Simulation summary

compound & case & method & remark & result \\
\hline
non-crystalline In–Ga–Zn oxide with [In]:[Ga]:[Zn] = 2:2:1 & O atom (bonded to 2 In and 1 Ga; 3.53 Å from the defect) at interstitial H (charge -1; as a hydroxyl; nearest metals Zn at 2.5 Å, Ga at 2.5 Å, In at 2.7 Å, Ga at 2.8 Å and Ga at 2.8 Å) & LAK on r2SCAN geometries & such values missed their lab check; a learned potential made the glass; metals trap two of the electrons, and in HSE06 such forms are almost never as stable as charge +1 & quadrupole coupling C_Q of ¹⁷O -3.29 MHz \\
a-InGaZnO$_4$ at a low density of 5.53 g/cm³ & O atom (bonded to 1 In, 1 Ga and 2 Zn; 3.47 Å from the defect) at interstitial H (charge +1; as a hydroxyl; nearest metals Ga at 2.3 Å, Zn at 2.6 Å, Zn at 2.7 Å, Ga at 2.9 Å and In at 3.1 Å) & LAK on r2SCAN geometries & such values missed their lab check; a learned potential made the glass & quadrupole coupling C_Q of ¹⁷O 3.32 MHz \\
a-InZnO (In:Zn = 1:1) & O atom (bonded to 3 In and 1 Zn at 2.01 to 2.27 Å), quenched structure 1, no defects & r2SCAN with semicore states & such values missed their lab check; a learned potential made the glass & quadrupole coupling C_Q of ¹⁷O 0.94 MHz \\
non-crystalline In–Ga–Zn oxide with [In]:[Ga]:[Zn] = 2:1:2 & O atom (bonded to 3 In and 1 Ga; 3.74 Å from the defect) at an O vacancy (charge +2; the missing O was bonded to 2 In and 1 Zn; nearest metals In at 2.3 Å, In at 2.4 Å, Zn at 2.8 Å, In at 2.8 Å and In at 3.1 Å) & HSE06 on r2SCAN geometries & such values missed their lab check; a learned potential made the glass & quadrupole coupling C_Q of ¹⁷O -2.44 MHz \\
non-crystalline In–Ga–Zn oxide with [In]:[Ga]:[Zn] = 4:1:1 & O atom (bonded to 2 In, 1 Ga and 1 Zn at 1.91 to 2.15 Å), quenched structure 2, no defects & r2SCAN & such values missed their lab check; a learned potential made the glass & quadrupole coupling C_Q of ¹⁷O 3.14 MHz; field-gradient asymmetry η 0.61 \\
glassy In$_2$O$_3$ & O atom (bonded to 4 In; 3.93 Å from the defect) at interstitial H (charge +1; as a hydroxyl; nearest metals In at 2.5 Å, In at 2.5 Å, In at 2.7 Å, In at 2.8 Å and In at 2.9 Å) & HSE06 on r2SCAN geometries & such values missed their lab check; a learned potential made the glass & quadrupole coupling C_Q of ¹⁷O 1.83 MHz \\
non-crystalline In–Ga–Zn oxide with [In]:[Ga]:[Zn] = 4:2:3 & O atom (bonded to 1 In, 1 Ga and 1 Zn at 1.84 to 2.20 Å), quenched structure 1, no defects & r2SCAN with semicore states & such values missed their lab check; a learned potential made the glass & quadrupole coupling C_Q of ¹⁷O 4.92 MHz \\
non-crystalline In–Ga–Zn oxide with [In]:[Ga]:[Zn] = 1:1:2 & O atom (bonded to 1 In, 1 Ga and 1 Zn; 2.90 Å from the defect) at an O vacancy (charge 0; the missing O was bonded to 1 In and 2 Ga; nearest metals Ga at 1.5 Å, Ga at 1.6 Å, In at 2.3 Å, Zn at 3.1 Å and Ga at 3.4 Å) & LAK on r2SCAN geometries & such values missed their lab check; a learned potential made the glass & quadrupole coupling C_Q of ¹⁷O 4.59 MHz \\